rev-vdW-DF2 predicts that ordered SnS0.25Se0.75 [#6] has a mean separation ⟨d⟩ between tin and its 3 closest neighbors of 2.781 Å.